Calculated properties

According to ωB97M-V//ωB97X-D3(BJ), gaseous Co(MeCp)(C4H6) (name: (butadiene)(methylcyclopentadienyl)cobalt) has a Co 3d contribution to the hole orbital after ionisation without geometry relaxation of 84 %, a C 2p contribution to the hole orbital after ionisation without geometry relaxation of 12 % and an rms radius of the orbital vacated by ionization without geometry relaxation of 1.1 Å.